{"compound": "gas-phase ligand-exchange reaction RhCl3 + SiH(CH3)3 → RhHCl2 + SiCl(CH3)3", "method": "ωB97X-D3(BJ)", "remark": "a ground state's spin is unsure", "reacting Rh-Cl bond length in reactant 1 [Å]": 2.16, "Mayer bond order of the reacting Rh-Cl bond in the first reactant": 1.09, "Hirshfeld charge of Rh in the first reactant [e]": 0.47}
{"compound": "TS for gas-phase protolytic ligand exchange between RhCl3 and CH3C(O)OH forming Rh(CH3C(O)O)Cl2 with release of HCl", "system": "triplet path", "method": "ωB97X-D3(BJ)", "breaking Rh–Cl bond length [Å]": 2.43, "Mayer bond order (MBO) of the Rh–Cl bond being broken": 0.53, "breaking H–O bond length [Å]": 1.43, "Mayer bond order (MBO) of the H–O bond being broken": 0.21, "r_Rh–O (forming bond) [Å]": 2.18, "Mayer bond order of the forming Rh-O bond": 0.78}